Computed values

## α-Al2O3(0001), clean to start with, with oxygen replaced by 2 chlorine atoms at 2.9 per nm², recoil ejection of AlCl from the surface, kick along the outward normal to the group fragment of 1 Al and 1 Cl as a whole, which has 2 Al-O and 2 Al-Cl bonds to the surface and whose Al lies 1.64 Å below the highest atom, 1.37 nm² cell at 0 K, one trajectory after a recoil of 9.496 eV, the departing fragment being the kicked atoms with any ligands that hung on them, less any that have broken away
r2SCAN molecular dynamics results
remark: may be off, as the trajectory didn't conserve energy well
μ of the departing fragment within its integration spheres at 9.61 fs: 0.00 Bohr magnetons
μ of the departing fragment within its integration spheres at 21.25 fs: 0.00 Bohr magnetons
μ of the departing fragment within its integration spheres at 34.69 fs: 0.00 Bohr magnetons
μ of the departing fragment within its integration spheres at 48.77 fs: 0.00 Bohr magnetons
μ of the departing fragment within its integration spheres at 64.82 fs: 0.00 Bohr magnetons
μ of the departing fragment within its integration spheres at 84.37 fs: 0.00 Bohr magnetons

## m-HfO2(-111), bare before treatment, with S on O sites at 3.1 nm⁻², recoil ejection of HfS from the surface, 17.27 eV recoil along the outward surface normal applied to HfS as a unit, bridging ligands included, 4 Hf-O, 1 Hf-S and 1 S-Hf surface bonds, Hf 1.48 Å beneath the topmost atom, 1.31 nm² supercell, T = 0 K, single MD trajectory, fragment taken as the kicked atoms with any ligands carried along, less any that detached
r2SCAN molecular dynamics results
remark: may be off, as the trajectory didn't conserve energy well
μ of the departing fragment within its integration spheres at 14.43 fs: 0.00 Bohr magnetons
μ of the departing fragment within its integration spheres at 29.12 fs: 0.00 Bohr magnetons
μ of the departing fragment within its integration spheres at 42.4 fs: 0.00 Bohr magnetons
μ of the departing fragment within its integration spheres at 60.1 fs: 0.00 Bohr magnetons
μ of the departing fragment within its integration spheres at 80.83 fs: 0.00 Bohr magnetons
μ of the departing fragment within its integration spheres at 107.83 fs: 0.00 Bohr magnetons

## fluorinated wurtzite ZnO(0001), with 5.6 bridging F per nm², recoil ejection of ZnF from the surface, kick along the outward normal to the group ZnF as a whole with ligands that it shared with its neighbours, which has 3 Zn-O, 1 Zn-F and 2 F-Zn bonds to the surface and whose Zn lies 1.10 Å below the highest atom, 1.08 nm² cell at 0 K, one trajectory after a recoil of 6.233 eV, the departing fragment being the kicked atoms with any ligands that hung on them, less any that have broken away
r2SCAN molecular dynamics results
remark: may be off, as the trajectory didn't conserve energy well
μ of the departing fragment within its integration spheres at 198.92 fs: 0.00 Bohr magnetons

## reconstructed a-SiO2 surface with OH, further modified with 1.4 HCl per nm², recoil ejection of SiCl(OH) from the surface, 17.84 eV recoil of SiCl(OH) as a whole along the outward surface normal, 2 Si-O bonds to the surface, Si 2.65 Å below the highest atom, 1.45 nm² cell, 0 K, single trajectory, departing fragment = kicked atoms plus any ligands still attached, minus any atoms that broke away
r2SCAN molecular dynamics results
remark: may be off, as the trajectory didn't conserve energy well; a learned potential made the glass
μ of the departing fragment within its integration spheres at 8.22 fs: 0.00 Bohr magnetons
μ of the departing fragment within its integration spheres at 16.79 fs: 0.00 Bohr magnetons
μ of the departing fragment within its integration spheres at 28.77 fs: 0.00 Bohr magnetons
μ of the departing fragment within its integration spheres at 43.65 fs: 0.00 Bohr magnetons
μ of the departing fragment within its integration spheres at 64.61 fs: 0.11 Bohr magnetons
μ of the departing fragment within its integration spheres at 108.78 fs: 0.00 Bohr magnetons